DFT results

VNbTi (No. 129), (110)-oriented surface, 8.9 Å film by HSE06 hybrid DFT -> density of states within about 0.2 eV of the Fermi energy 1.030 states/eV per atom
TmMg (No. 221) by PBEsol+SOC -> density of states within about 0.2 eV of the Fermi energy 5.018 states/eV per atom, highest spin moment of any atom 1.110 μ_B, largest magnitude of the atomic orbital moment μ_L 2.147 μ_B
CoNb8 (No. 139), (100)-oriented surface, 9.6 Å film by HSE06 hybrid DFT -> density of states within about 0.2 eV of the Fermi energy 0.682 states/eV per atom, degree of spin polarisation around E_F 1.13 %, highest spin moment of any atom 1.899 μ_B
La3AuZn2 (P4/mmm), (110) surface, 7.9 Å film by r2SCAN meta-GGA (remark: doubtful) -> density of states within about 0.2 eV of the Fermi energy 1.021 states/eV per atom
Sn2Pd6Si (No. 189), (10-10)-oriented surface, 18.0 Å film by vdW-DF-cx -> density of states within about 0.2 eV of the Fermi energy 0.277 states/eV per atom
NiHfGe2 (No. 129), (100)-oriented surface, 5.7 Å film by DFT (PBEsol) -> density of states within about 0.2 eV of the Fermi energy 0.598 states/eV per atom
Ni2Gd2Mg3 (No. 65), (110)-oriented surface, 7.6 Å film by HSE06 hybrid DFT -> density of states within about 0.2 eV of the Fermi energy 0.480 states/eV per atom, degree of spin polarisation around E_F 22.86 %, highest spin moment of any atom 7.214 μ_B
BiIrO4 (No. 14), (001)-oriented surface, 7.3 Å film by r2SCAN meta-GGA -> density of states within about 0.2 eV of the Fermi energy 0.583 states/eV per atom
AlPd6La2 (No. 166), (0001)-oriented surface, 11.6 Å film by vdW-DF-C09 -> density of states within about 0.2 eV of the Fermi energy 0.339 states/eV per atom
WMoCrC3 (P3m1), (11-20) surface, 5.7 Å film by r2SCAN meta-GGA -> density of states within about 0.2 eV of the Fermi energy 0.549 states/eV per atom
NaZrS2 (R-3m), (11-20) surface, 9.1 Å film by r2SCAN meta-GGA -> density of states within about 0.2 eV of the Fermi energy 0.254 states/eV per atom
Ga2Co (No. 139), (100)-oriented surface, 7.9 Å film by r²SCAN+rVV10 -> density of states within about 0.2 eV of the Fermi energy 0.649 states/eV per atom
GaMg2 (No. 194), (0001)-oriented surface, 14.4 Å film by DFT (PBEsol) -> density of states within about 0.2 eV of the Fermi energy 0.386 states/eV per atom
Ga2CuHf2 (No. 127), (100)-oriented surface, 12.7 Å film by BEEF-vdW -> density of states within about 0.2 eV of the Fermi energy 0.489 states/eV per atom
Nb5Se4 (I4/m), (101) surface, 12.9 Å film by r2SCAN meta-GGA -> density of states within about 0.2 eV of the Fermi energy 0.559 states/eV per atom
Ir3ZnGa2 (P4/mmm), (110) surface, 8.5 Å film by r2SCAN meta-GGA -> density of states within about 0.2 eV of the Fermi energy 0.471 states/eV per atom
RhZrMg (No. 62), (001)-oriented surface, 4.1 Å film by DFT (PBEsol) -> density of states within about 0.2 eV of the Fermi energy 0.911 states/eV per atom
Co2VSi3 (No. 160) by r²SCAN-L -> density of states within about 0.2 eV of the Fermi energy 0.445 states/eV per atom
RuMo2Ti2 (No. 139) by HSE12s -> density of states within about 0.2 eV of the Fermi energy 0.419 states/eV per atom
ZnNiRh4, (100)-oriented slab, about 13 Å thick (on the ordered crystal's own axes) by DFT (PBEsol) -> density of states within about 0.2 eV of the Fermi energy 1.582 states/eV per atom
Ti2Te (No. 139), (100)-oriented surface, 8.7 Å film by HSE06 hybrid DFT -> density of states within about 0.2 eV of the Fermi energy 0.461 states/eV per atom
ordered Hf0.5Ti1.5BiP (No. 156), (11-20)-oriented surface, 7.3 Å film by BEEF-vdW -> density of states within about 0.2 eV of the Fermi energy 0.713 states/eV per atom
InPd2Ti (No. 225), (110)-oriented surface, 9.0 Å film by HISS+SOC -> density of states within about 0.2 eV of the Fermi energy 0.468 states/eV per atom
SnZn3Y4 (No. 166), (10-10)-oriented surface, 4.4 Å film by WC -> density of states within about 0.2 eV of the Fermi energy 0.944 states/eV per atom
SnRuSc2, (110)-oriented slab, about 9 Å thick (on the ordered crystal's own axes) by DFT (PBEsol) -> density of states within about 0.2 eV of the Fermi energy 0.841 states/eV per atom
Ga2AgPd2Sc (No. 164) by HSE06 hybrid DFT -> density of states within about 0.2 eV of the Fermi energy 0.331 states/eV per atom
SnPd5 (No. 65), (010)-oriented surface, 11.4 Å film by r²SCAN+SOC -> density of states within about 0.2 eV of the Fermi energy 0.804 states/eV per atom
MnZrGe2 (No. 129), (100)-oriented surface, 11.2 Å film by r²SCAN+rVV10 -> density of states within about 0.2 eV of the Fermi energy 0.483 states/eV per atom, highest spin moment of any atom 3.881 μ_B
SnZnPdIr (No. 119), (100)-oriented surface, 8.3 Å film by HSE06 hybrid DFT (remark: doubtful) -> density of states within about 0.2 eV of the Fermi energy 0.344 states/eV per atom
Cu2Pd5Sb (No. 139), (100)-oriented surface, 6.1 Å film by r²SCAN+SOC -> density of states within about 0.2 eV of the Fermi energy 0.488 states/eV per atom
Ta4CoSi (I422), (100) surface, 9.2 Å film by HSE06 hybrid DFT -> density of states within about 0.2 eV of the Fermi energy 0.524 states/eV per atom
PdPtTeSe3 (No. 7), (010)-oriented surface, 18.0 Å film by HSE06 hybrid DFT -> density of states within about 0.2 eV of the Fermi energy 0.241 states/eV per atom